Simulation summary

Cr at the Σ11 (113)[1-10] symmetric tilt grain boundary in bcc Mo, one solute atom per 0.99 nm²
functional: r²SCAN
remark: not checked against measurements
free-surface segregation energy from a substitutional site in bulk Mo (negative if bound) (solute at its most stable site on either fracture surface): -0.69 eV